{"compound": "reactant complex (RC) of the oxidative addition RhCl(PF3)2(g) + HI(g) → RhHClI(PF3)2(g)", "system": "singlet", "method": "ωB97M-V//ωB97X-D3(BJ)", "remark": "not checked against measurements", "ΔH(298 K) relative to separated reactants [kJ/mol]": -79.6}
{"compound": "reactant complex (RC) for the ligand-exchange reaction ScCl3 + Al(CH3)3 → Sc(CH3)Cl2 + Al(CH3)2Cl in the gas phase", "system": "singlet", "method": "PBE0-D3(BJ)//ωB97X-D3(BJ)", "remark": "not checked against measurements", "ΔH(298 K) relative to separated reactants [kJ/mol]": -81.6}
{"compound": "product-side complex on the gas-phase pathway from Si(CH3)3(OCH3) + HOSiH2OSiH2OH to Si(CH3)3(OSiH2OSiH2OH) + CH3OH", "system": "singlet; second reactant: a molecular model of a pair of neighbouring silanols; surface modeled: silica", "method": "r²SCAN-D4//ωB97X-D3(BJ)", "remark": "not checked against measurements", "ΔH(298 K) relative to separated reactants [kJ/mol]": -67.0}
{"compound": "reactant complex of the gas-phase protolysis MoH2Cp2 + HI → MoHCp2I + H2", "system": "singlet", "method": "r²SCAN-D4//ωB97X-D3(BJ)", "remark": "not checked against measurements", "ΔH(298 K) relative to separated reactants [kJ/mol]": -36.0}
{"compound": "reactant complex of the gas-phase abstraction Ir(MeCp)(chd) + H → Ir(cyclo[CH2CHCHCHCHCH])(MeCp) + H2", "system": "doublet; chd: 1,3-cyclohexadiene", "method": "PW6B95-D3(BJ)//ωB97X-D3(BJ)", "remark": "not checked against measurements", "ΔH(298 K) relative to separated reactants [kJ/mol]": -104.4}
{"compound": "intermediate of the gas-phase ligand exchange MoF6 + Al(N(CH3)2)3 → Mo(N(CH3)2)F5 + Al(N(CH3)2)2F", "system": "singlet, with both the old and the new bonds", "method": "r²SCAN-D4//ωB97X-D3(BJ)", "remark": "not checked against measurements", "ΔH(298 K) relative to separated reactants [kJ/mol]": -150.7}
{"compound": "the product complex of the gas-phase abstraction Co(tmeda)Cl2 + SiH3 → Co(tmeda)Cl + SiH3Cl", "system": "triplet; tmeda: tetramethylethylenediamine", "method": "PW6B95-D3(BJ)//ωB97X-D3(BJ)", "remark": "not checked against measurements; spin-contaminated", "ΔH(298 K) relative to separated reactants [kJ/mol]": -117.7}
{"compound": "reactant complex (RC) for the ligand-exchange reaction InCl3 + Al(CH3)3 → In(CH3)Cl2 + Al(CH3)2Cl in the gas phase", "system": "singlet", "method": "r²SCAN-D4//ωB97X-D3(BJ)", "remark": "not checked against measurements", "ΔH(298 K) relative to separated reactants [kJ/mol]": -48.3}
{"compound": "the product complex of the gas-phase reaction Hf(CH3CH2NCH3)4 + SiH3OH → Hf(CH3CH2NCH3)3(OSiH3) + CH3CH2NHCH3", "system": "singlet; second reactant: a molecular model of a lone silanol, in its smallest model; surface modeled: silica", "method": "r²SCAN-D4//ωB97X-D3(BJ)", "remark": "not checked against measurements", "ΔH(298 K) relative to separated reactants [kJ/mol]": -153.5}
{"compound": "reactant-side complex (gas-phase protolysis, AlCl3 + CH3OH → Al(CH3O)Cl2 + HCl)", "system": "singlet", "method": "ωB97M-V//ωB97X-D3(BJ)", "remark": "not checked against measurements", "ΔH(298 K) relative to separated reactants [kJ/mol]": -131.8}
{"compound": "reactant complex of the gas-phase reaction H2O + Si(OH)3(Si(OH)3) → SiH(OH)3 + Si(OH)4", "system": "singlet; second reactant: a molecular model of an oxygen vacancy, which is an Si-Si bond; surface modeled: silica", "method": "PBE0-D3(BJ)//ωB97X-D3(BJ)", "remark": "not checked against measurements", "ΔH(298 K) relative to separated reactants [kJ/mol]": -41.7}
{"compound": "entrance-channel complex of SiCl3(CH2CH2CH3)(g) + Si(OH)(OSiH3)3(g) → Si(OSiH3)3(OSiCl2(CH2CH2CH3))(g) + HCl(g)", "system": "singlet; second reactant: a molecular model of a lone silanol; surface modeled: silica", "method": "PW6B95-D3(BJ)//ωB97X-D3(BJ)", "remark": "not checked against measurements", "ΔH(298 K) relative to separated reactants [kJ/mol]": -30.3}
{"compound": "intermediate in the gas-phase exchange of ligands between MoOCl4 and AlH3 to give MoH(O)Cl3 and AlH2Cl", "system": "singlet, with both the old and the new bonds", "method": "r²SCAN-D4//ωB97X-D3(BJ) (ωB97X-V for some structures)", "remark": "not checked against measurements", "ΔH(298 K) relative to separated reactants [kJ/mol]": -92.6}
{"compound": "reactant complex (RC) of the oxidative addition Ni(PF3)3(g) + HI(g) → NiHI(PF3)3(g)", "system": "singlet", "method": "PW6B95-D3(BJ)//ωB97X-D3(BJ) (ωB97X-V for some structures)", "remark": "not checked against measurements", "ΔH(298 K) relative to separated reactants [kJ/mol]": -56.5}
{"compound": "an intermediate of the gas-phase ligand exchange CoCl2 + AlH3 → CoHCl + AlH2Cl", "system": "quartet, with both the old and the new bonds", "method": "PW6B95-D3(BJ)//ωB97X-D3(BJ)", "remark": "not checked against measurements", "ΔH(298 K) relative to separated reactants [kJ/mol]": -150.9}
{"compound": "reactant complex of the gas-phase reaction SiCl(CH3)3 + Si(O)(OSiH3)2 → Si(CH3)3(OSiCl(OSiH3)2)", "system": "singlet; second reactant: a molecular model of a silanone, which is an Si=O; surface modeled: silica", "method": "ωB97M-V//ωB97X-D3(BJ)", "remark": "not checked against measurements", "ΔH(298 K) relative to separated reactants [kJ/mol]": -63.2}